ordered Hg$_{0.5}$Zn$_{0.5}$S [I-42d], temperature: 300 by r2SCAN+rVV10 -> c-axis lattice thermal conductivity at 300 K from the Boltzmann transport equation with r2SCAN 1.15 W/(m K)
In$_{2}$(PO$_{4}$)F [Pna2$_{1}$], temperature: 300 by Boltzmann equation in r2SCAN -> mean phonon Γ/ω (r2SCAN, 300 K) 13.3 %
(103)-oriented ordered In$_{0.8}$Ga$_{0.2}$N surface [P2$_{1}$] by r2SCAN+rVV10 -> surface formation energy 1.8 J/m2
NiTi$_{2}$O$_{5}$ [C2/c] by r2SCAN, with HSE06's ε∞ -> maximum zone-center phonon frequency with LO-TO splitting 897 cm⁻¹, static birefringence 2.20
Pb$_{5}$Cu$_{2}$Se$_{6}$ [C2/m] by HSE06 -> net spin moment 0.0 μ_B/atom
CaNi$_{2}$As$_{2}$ [I4/mmm] by PBEsol -> calculated density 6.38 g cm⁻³, E$_{hull}$ (compound itself excluded from the hull) -34 meV atom⁻¹, N(E$_{F}$) 0.47 per eV per atom
NaMg$_{6}$InS$_{8}$ [Fm-3m], carriers: electrons, per-atom: 0.05 by r2SCAN -> r2SCAN superconducting transition temperature at a doping of 0.05 electrons per atom 0.3 K, superconducting T$_{c}$ from an anisotropic r2SCAN calculation with 0.05 extra electrons/atom 1.8 K, λ (r2SCAN, electron doping of 0.05 e/atom) 0.34, r2SCAN logarithmically averaged phonon energy ħω_log with 0.05 added electrons per atom 19.1 meV
NbNiOs [Pnma], (210) surface, no spin by r2SCAN -> vacuum work function 4.8 eV